{"compound": "MnCoRuSb", "space_group": "F-43m", "method": "r²SCAN", "ΔEf [eV/atom]": -0.18}
{"compound": "Rb3Sc(BO3)2", "space_group": "Fd-3m", "method": "r²SCAN", "density [g/cm^3]": 3.04, "ΔE vs. competing phases [meV/atom]": 45, "cohesive energy (E_coh) [eV/atom]": 5.55}
{"compound": "MgGa2SnAs4", "space_group": "I-42m", "system": "(001) surface", "method": "r²SCAN+rVV10", "surface formation energy [J/m²]": 0.92}
{"compound": "PrNdW2N6", "space_group": "R3", "system": "(02-21) surface", "method": "r²SCAN", "surface formation energy [J/m²]": 1.53}
{"compound": "KZn4As2P", "space_group": "P4/mmm", "system": "(001) surface, another cut", "method": "r²SCAN", "remark": "may be polar", "surface formation energy [J/m²]": 0.70}
{"compound": "Dy6ReO12", "space_group": "P21/c", "method": "r²SCAN", "density [g/cm^3]": 8.72, "ΔE vs. competing phases [meV/atom]": 30}
{"compound": "BiCuTe2", "space_group": "R3m", "system": "temperature: 300, bands: hse06", "method": "derived from Boltzmann transport at a constant relaxation time (r²SCAN's bands fitted to HSE06's, with spin-orbit coupling), and from Boltzmann transport with scattering in proportion to the density of states (r²SCAN's bands fitted to HSE06's, with spin-orbit coupling)", "zero-doping Seebeck coefficient α at 300 K on which the constant-τ and τ⁻¹ ∝ DOS models agree [μV/K]": -66}
{"compound": "Na3Cu2AuO6", "space_group": "C2/m", "system": "temperature: 300", "method": "r²SCAN+U", "phonon thermal conductivity κph in the direction where it is highest, from the Boltzmann equation with r2SCAN+U at 300 K [W/(m·K)]": 26.58, "average κL at 300 K without isotope scattering (r2SCAN+U, phonon BTE) [W/(m·K)]": 11.65, "relative weight of four-phonon processes in the scattering of heat-conducting phonons at 300 K (r2SCAN+U Boltzmann transport) [%]": 15.1, "phonon mean free path at 50% cumulative lattice thermal conductivity at 300 K (BTE, r2SCAN+U) [nm]": 20.3, "lattice thermal conductivity along the a axis at 300 K from the Boltzmann transport equation with r2SCAN+U [W/(m·K)]": 3.02, "κ_lat,b (300 K, BTE, r²SCAN+U) [W/(m·K)]": 26.58}
{"compound": "RaHfSe3", "space_group": "P6_3/mmc", "method": "r²SCAN+rVV10", "density [g/cm^3]": 7.39, "ΔE vs. competing phases [meV/atom]": -13, "cohesive energy (E_coh) [eV/atom]": 5.18, "D(EF) [per eV per atom]": 0.01}
{"compound": "AgScTe2", "space_group": "P6_3mc", "method": "HSE", "magnetic moment per atom [μB per atom]": 0.00}
{"compound": "V2MoO6", "space_group": "P4_2/mnm", "method": "HSE", "calculated bandgap [eV]": 0.19}
{"compound": "Nb5B4N2", "space_group": "Immm", "method": "r²SCAN", "ΔEf [eV/atom]": -1.01}